Computed values

At the binary-encounter-Bethe (BEB) theory on G0W0 levels//ωB97X-D3(BJ) level, gaseous RuF6 (name: ruthenium hexafluoride) (remark: not checked against measurements) shows a 15 eV total electron ionisation (EI) cross-section of 0.0416 Å², a 20 eV total electron ionisation (EI) cross-section of 1.39 Å², a 30 eV total electron ionisation (EI) cross-section of 4.88 Å², a 50 eV total electron ionisation (EI) cross-section of 8.73 Å², a 70 eV total electron ionisation (EI) cross-section of 10.4 Å² and a 100 eV total electron ionisation (EI) cross-section of 11.3 Å².
According to binary-encounter-Bethe (BEB) theory on G0W0 levels//ωB97X-D3(BJ), gaseous CoF2Cl (name: chlorodifluorocobalt) (remark: not checked against measurements) has a 15 eV total electron ionisation (EI) cross-section of 0.383 Å², a 20 eV total electron ionisation (EI) cross-section of 1.92 Å², a 30 eV total electron ionisation (EI) cross-section of 4.45 Å², a 50 eV total electron ionisation (EI) cross-section of 7.03 Å², a 70 eV total electron ionisation (EI) cross-section of 8.00 Å² and a 100 eV total electron ionisation (EI) cross-section of 8.38 Å².